Computed values

[RPBE] silicon vacancy on the silicon-terminated (021) face of C49-type TiSi2, top atoms shifted to the lowest form found in the cut's own cell (remark: not checked against measurements; its lowest form is 2 × Si vacancy plus Si adatom; may depend on the cell's size; uses lower magnetic states in which it wasn't relaxed): effective formation energy (against the bulk, stoichiometric crystal at 300 °C) = 0.38 eV
[GGA-PBEsol] the Mo vacancy on Si-terminated C11b MoSi2(112), top atoms shifted to the lowest form found in the cut's own cell (remark: not checked against measurements; its lowest form is Si vacancy plus Mo vacancy plus Si adatom; a lower form of the defect may exist; may depend on the cell's size; this form of the face wouldn't be stable in equilibrium; may not be converged with the cell's size): effective formation energy (against the bulk, stoichiometric crystal at 300 °C) = 1.56 eV